DFT-r2SCAN predicts that NiGeAs (Pmn21) has a formation energy per atom of -0.19 eV atom⁻¹. r²SCAN+rVV10 predicts that Sc2SiAs (Cmcm) has a cell volume per atom of 19.3 Å3/atom. G0W0@r²SCAN predicts that Y2MgGeO6 (Pmc2_1) has a calculated G₀W₀ quasiparticle band gap of 5.14 eV. r²SCAN+rVV10 gives V2O5 (Pnma) a formation energy per atom of -2.50 eV atom⁻¹. Measurements on V2O5 (orthorhombic, Pmmn) find a formation enthalpy of -1551 kJ/mol, or -2.296 eV/atom (298 K). r²SCAN+U predicts that pyrochlore-type WO3 has a G-modulus of 111 GPa and a modulus of elasticity in tension of 262 GPa. DFT-HSE06 predicts that ordered HgSe0.25S0.75 (Pmn2_1) has a calculated smallest valence-to-conduction band separation at the same k-point of 0.30 eV. r²SCAN+rVV10 gives BaNd5Te8 (I-4) an elongation of the Wulff shape of 1.03, an equilibrium morphology flatness of 1, a weighted surface energy γ̄ (Wulff shape) of 0.62 J/m², a formation energy of a 5-nanometer particle of -1.607 eV atom⁻¹, an equilibrium crystal shape (ECS) sphericity Ψ of 0.97 and an area fraction of {001} facets in the Wulff shape of 4 %. DFT-r2SCAN gives the (001) surface of La2Pa2TiN5 (Immm) a surface energy of 0.35 J/m².